Calculated properties

- cubic TlMnF3 (Pm-3m): PBEsol+U calculated bandgap 3.3 eV
- tetragonal La2YAlO6 (P4/mmm): GGA-PBEsol calculated bandgap 1.7 eV